DFT results

| Formula | Symmetry | System | Method | Remark | Result |
|---|---|---|---|---|---|
| AlCu₂Co₂(10-11) slab | R-3m | 8.8 Å slab | PBEsol+DMFT | - | maximum PM-phase persistent d-shell moment 1.020 μB; maximum instantaneous local moment of a d shell 1.635 μB; quasiparticle mass enhancement 2.185 |
| chalcopyrite-type ZnGeP₂ | - | Co_Zn, 1/8 substitution | PBEsol+DMFT | - | maximum PM-phase persistent d-shell moment 2.557 μB; maximum instantaneous local moment of a d shell 2.678 μB |
| Sc3Fe7Ga2 | C2/m | - | PBEsol+DMFT | - | maximum PM-phase persistent d-shell moment 1.250 μB; maximum instantaneous local moment of a d shell 2.130 μB |
| V₅S₈ | C2/m | Cr_V (site 3 of 3), 1/10 substitution | PBEsol+DMFT | - | maximum PM-phase persistent d-shell moment 1.892 μB; maximum instantaneous local moment of a d shell 2.438 μB |
| In₂Ti₃(10-11) slab | R-3m | 11.7 Å slab | PBEsol+DMFT | - | maximum PM-phase persistent d-shell moment 0.520 μB; maximum instantaneous local moment of a d shell 1.744 μB; quasiparticle mass enhancement 1.399 |
| A15 V3Pd | Pm-3n | As substituting for Pd, 25% As | PBEsol+DMFT | - | maximum PM-phase persistent d-shell moment 0.248 μB; maximum instantaneous local moment of a d shell 1.927 μB |
| NbCr2Se6 | C2/m | neutral B interstitial, 27-atom cell | PBEsol+DMFT | - | maximum PM-phase persistent d-shell moment 3.093 μB; maximum instantaneous local moment of a d shell 3.342 μB |
| Ru₂ZrSc | Fm-3m | V_Zr⁰, 32-atom supercell | PBEsol+DMFT | - | maximum PM-phase persistent d-shell moment 0.104 μB; maximum instantaneous local moment of a d shell 1.452 μB |
| wolframite-type WMgO₄ | - | Co_W, dopant: Co, 25% | PBEsol+DMFT | - | maximum PM-phase persistent d-shell moment 0.432 μB; maximum instantaneous local moment of a d shell 1.473 μB |
| TiVPt6 | P4/mmm | Au substituting for Pt (next to 8 Pt and 4 V), 1 in 24 | PBEsol+DMFT | - | maximum PM-phase persistent d-shell moment 1.739 μB; maximum instantaneous local moment of a d shell 2.387 μB |
| Rh₃Ru₄(0001) slab | P6₃/m | 4.3 Å slab | PBEsol+DMFT | - | maximum PM-phase persistent d-shell moment 0.209 μB; maximum instantaneous local moment of a d shell 1.653 μB; quasiparticle mass enhancement 1.290 |
| Fe₂PbP₄O₁₄ | P-1 | - | PBEsol+DMFT | not the ground state | maximum PM-phase persistent d-shell moment 4.727 μB; maximum instantaneous local moment of a d shell 4.752 μB |